First-principles data

KHV2O6 in R3 was studied in PBEsol, where its ρ equals 3.192 g/cm3, its mean nearest-neighbour distance equals 1.720 Å, its cell parameter a equals 4.798 Å, its c lattice constant equals 18.63 Å and its mean distance d_avg of the 6 nearest atoms from the K site equals 2.712 Å.